Mo₂S₃Se (P3m1), point defect F_S (site 2 of 3), 1 in 12; PBE+D3(BJ); lattice parameter a: 3.170 Å; c: 12.20 Å; mean distance between the dopant and its 3 nearest neighbours: 2.290 Å; ΔV_atom/V_atom: -0.924 %
ScInN₂ (R-3m), point defect O_N, 1 in 14; GGA-PBEsol; lattice parameter a: 3.245 Å; c: 15.67 Å; mean distance between the dopant and its 6 nearest neighbours: 2.338 Å; ΔV_atom/V_atom: 0.232 %
HfMoN2 (P-6m2); GGA-PBEsol; lattice parameter a: 3.605 Å; c: 4.385 Å
MoN (P63/mmc), Bi substituting for Mo (site 1 of 2), 1 in 16; DFT-LDA; lattice parameter a: 2.861 Å; c: 11.36 Å; mean distance between the dopant and its 6 nearest neighbours: 2.364 Å; ΔV_atom/V_atom: 3.811 %